Simulation summary

r²SCAN predicts that Ru3Zr5 (#123) (uniaxial strain ∥ [110]: -2.25%) has a mean transverse strain of 0.828 %.
HSE gives CdPb5S5Se (#156) (uniaxial strain ∥ [0001]: -1%) a mean transverse strain of 0.333 %.